CdZn3O4 [P3m1, No. 156], -0.75% (0001) biaxial strain by DFT-PBEsol → cell length a 3.269 Å, lattice parameter c 10.96 Å, density ρ 6.098 g/cm3, mean nearest-neighbour distance 1.981 Å, smallest first-neighbour distance of cadmium 2.145 Å, distance from cadmium to the furthest atom in its first coordination sphere 2.193 Å
YCuOTe [P3m1, No. 156] by DFT-PBE → cell length a 4.006 Å, lattice parameter c 6.178 Å, density ρ 5.726 g/cm3, mean nearest-neighbour distance 2.253 Å
WMoN2 [P3m1, No. 156], -0.75% (11-20) biaxial strain by DFT-PBE → cell length a 2.930 Å, lattice parameter c 6.308 Å, density ρ 10.81 g/cm3, mean nearest-neighbour distance 1.984 Å, smallest first-neighbour distance of tungsten 1.976 Å, distance from tungsten to the furthest atom in its first coordination sphere 2.077 Å
Pb5Se3Te2 [C2/m, No. 12], -0.5% (001) biaxial strain by DFT-PBEsol → cell length a 14.56 Å, b 4.391 Å, lattice parameter c 10.83 Å, density ρ 8.421 g/cm3, mean nearest-neighbour distance 3.076 Å, smallest first-neighbour distance of selenium 3.036 Å
Cu3AsSe4 [I-42m], +1.5% uniaxial strain along [001] by DFT-PBEsol → cell length a 5.507 Å, lattice parameter c 11.14 Å, density ρ 5.715 g/cm3, mean nearest-neighbour distance 2.379 Å, smallest first-neighbour distance of selenium 2.363 Å, distance from selenium to the furthest atom in its first coordination sphere 2.474 Å [experiment: unstrained Cu3AsSe4 (I-42m): a = 5.57, c = 10.957 Å (298 K), density = 5.61 g/cm³]
CoNi2Si6 [P-3m1, No. 164] by DFT-PBE → cell length a 3.821 Å, lattice parameter c 9.334 Å, density ρ 4.853 g/cm3, mean nearest-neighbour distance 2.315 Å
RbCoZn3F9 [P1, No. 1] by PBE+U → cell length a 7.310 Å, b 7.310 Å, lattice parameter c 11.31 Å
Cd2SSe [Cm, No. 8], +1% (100) biaxial strain by DFT-PBE → cell length a 15.65 Å, b 4.323 Å, lattice parameter c 10.29 Å, density ρ 4.994 g/cm3, mean nearest-neighbour distance 2.600 Å, smallest first-neighbour distance of selenium 2.654 Å
ZrN [Fm-3m], at 9 GPa by DFT-PBEsol → cell length a 4.506 Å, density ρ 7.638 g/cm3, mean nearest-neighbour distance 2.253 Å, Zr-site bond length averaged over the 6 nearest neighbours 2.253 Å [experiment: ZrN (Fm-3m) at ambient pressure: density = 7.1 g/cm³; ZrN (NaCl type, Fm-3m) at ambient pressure: a = 4.56 Å]
Ti3TaAl8 [Imm2, No. 44] by DFT-PBEsol → cell length a 3.929 Å, b 3.942 Å, lattice parameter c 24.19 Å, density ρ 4.789 g/cm3, mean nearest-neighbour distance 2.713 Å, smallest first-neighbour distance of tantalum 2.741 Å
TiTaSiGe [Pmn2_1, No. 31] by DFT-PBE → cell length a 3.491 Å, b 7.770 Å, lattice parameter c 4.772 Å, density ρ 8.455 g/cm3, mean nearest-neighbour distance 2.598 Å
La2Cl3Br3 [P-6, No. 174] by DFT-PBEsol → cell length a 7.655 Å, lattice parameter c 4.380 Å, density ρ 4.661 g/cm3, mean nearest-neighbour distance 2.980 Å
WMoSSe3 [P3m1, No. 156] by PBE+D3(BJ) → cell length a 3.245 Å, lattice parameter c 12.60 Å, density ρ 7.929 g/cm3, mean nearest-neighbour distance 2.490 Å, smallest first-neighbour distance of selenium 2.520 Å, distance from selenium to the furthest atom in its first coordination sphere 2.537 Å
Ta2S5 [P2/m, No. 10], P = 3 GPa by DFT-PBEsol → cell length a 4.811 Å, b 4.692 Å, lattice parameter c 7.534 Å, density ρ 5.378 g/cm3, mean nearest-neighbour distance 2.351 Å
NaMoSO [R3m] by DFT-PBEsol → cell length a 3.054 Å, lattice parameter c 19.88 Å, density ρ 5.179 g/cm3, mean nearest-neighbour distance 2.268 Å
AuAg3In2 [P-6m2, No. 187], P = 2 GPa by DFT-PBEsol → cell length a 4.702 Å, lattice parameter c 5.696 Å, density ρ 11.43 g/cm3, mean nearest-neighbour distance 2.749 Å, smallest first-neighbour distance of indium 2.714 Å, distance from indium to the furthest atom in its first coordination sphere 3.072 Å
VNbN2 [P3m1, No. 156], P = 6 GPa by DFT-PBE → cell length a 3.070 Å, lattice parameter c 5.713 Å, density ρ 6.119 g/cm3, mean nearest-neighbour distance 1.893 Å, smallest first-neighbour distance of niobium 2.006 Å, distance from niobium to the furthest atom in its first coordination sphere 2.107 Å
Pb [Fd-3m, No. 227], P = 1.5 GPa by DFT (LDA) → cell length a 6.708 Å, density ρ 9.120 g/cm3, mean nearest-neighbour distance 2.905 Å, Pb-site bond length averaged over the 4 nearest neighbours 2.905 Å [experiment: Pb (Fm-3m) at ambient pressure: density = 11.4 g/cm³ (annealed)]
A15 Nb3Au, uniaxially strained by -1% along [111] by DFT-r2SCAN → cell length a 5.210 Å, density ρ 11.17 g/cm3, mean nearest-neighbour distance 2.681 Å, smallest first-neighbour distance of niobium 2.605 Å, distance from niobium to the furthest atom in its first coordination sphere 3.223 Å, average strain perpendicular to the loading direction 0.401 % [experiment: unstrained Nb3Au (A15, Pm-3n): a = 5.21 Å]
TaNbS5 [I4mm, No. 107], P = 1 GPa by DFT-PBEsol → cell length a 6.427 Å, lattice parameter c 11.17 Å, density ρ 3.125 g/cm3, mean nearest-neighbour distance 2.299 Å, smallest first-neighbour distance of sulfur 2.250 Å, distance from sulfur to the furthest atom in its first coordination sphere 2.337 Å
RuCu9Al2 [P-3m1] by DFT-r2SCAN → cell length a 4.093 Å, lattice parameter c 10.02 Å, density ρ 8.305 g/cm3, mean nearest-neighbour distance 2.477 Å, smallest first-neighbour distance of copper 2.452 Å, distance from copper to the furthest atom in its first coordination sphere 2.899 Å
Ta2Nb4C3 [C2/m], C2/m order with 50% unlike pairs by DFT (LDA) → cell length a 11.19 Å, b 3.087 Å, lattice parameter c 7.257 Å, density ρ 10.51 g/cm3, mean nearest-neighbour distance 2.164 Å, conventional unit cell angle β 103.9 °
RbAlO2 [Pna2_1, No. 33] by DFT-PBE → cell length a 5.689 Å, b 7.959 Å, lattice parameter c 5.701 Å, density ρ 3.717 g/cm3, mean nearest-neighbour distance 2.067 Å, smallest first-neighbour distance of rubidium 2.950 Å
AgCuCl2 [R-3m, No. 166], P = 16 GPa by DFT-PBEsol → cell length a 3.257 Å, lattice parameter c 19.52 Å, density ρ 6.734 g/cm3, mean nearest-neighbour distance 2.426 Å, smallest first-neighbour distance of copper 2.361 Å, distance from copper to the furthest atom in its first coordination sphere 2.361 Å
Mg3Ti2O7 [Cmc2_1, No. 36] by DFT-r2SCAN → cell length a 17.73 Å, b 5.130 Å, lattice parameter c 5.310 Å, density ρ 3.859 g/cm3, mean nearest-neighbour distance 1.939 Å
PbCd2F6 [I4/mmm], +3% biaxial strain in the (001) plane by DFT-PBE → cell length a 4.081 Å, lattice parameter c 16.78 Å, density ρ 6.490 g/cm3, mean nearest-neighbour distance 2.448 Å, smallest first-neighbour distance of lead 2.556 Å, distance from lead to the furthest atom in its first coordination sphere 2.556 Å
NiAs-type IrSn, uniaxially strained by +3% along [1-100] by DFT-PBE → cell length a 4.108 Å, lattice parameter c 5.633 Å, density ρ 12.86 g/cm3, mean nearest-neighbour distance 2.731 Å, smallest first-neighbour distance of tin 2.731 Å, distance from tin to the furthest atom in its first coordination sphere 2.742 Å [experiment: unstrained IrSn (B8_1, P63/mmc): a = 3.98 Å]
In [Fm-3m, No. 225] by DFT-PBEsol → cell length a 4.679 Å, density ρ 7.445 g/cm3, mean nearest-neighbour distance 3.308 Å [experiment: In (I4/mmm): density = 7.28 g/cm³ (298 K, from structural data)]
paraelectric hexagonal YMnO3 [P6_3/mmc, No. 194] by DFT-PBE → cell length a 3.606 Å, lattice parameter c 11.32 Å, density ρ 4.999 g/cm3, mean nearest-neighbour distance 1.999 Å [experiment: YMnO3 (hexagonal, P63cm): density = 5.14 g/cm³ (single crystal)]
LiZr2S4 [C2/m, No. 12], -3.6% (100) biaxial strain by DFT-r2SCAN → cell length a 14.15 Å, b 3.492 Å, lattice parameter c 6.062 Å, density ρ 3.889 g/cm3, mean nearest-neighbour distance 2.544 Å, smallest first-neighbour distance of sulfur 2.532 Å
Ta3CN2 [Amm2, No. 38] by DFT-PBEsol → cell length a 2.912 Å, b 9.153 Å, lattice parameter c 5.170 Å, density ρ 14.05 g/cm3, mean nearest-neighbour distance 2.087 Å, smallest first-neighbour distance of carbon 2.074 Å
W3Mo2Fe5P6 [Cm, No. 8] by DFT-PBE → cell length a 12.61 Å, b 5.214 Å, lattice parameter c 8.879 Å, conventional unit cell angle β 134.7 °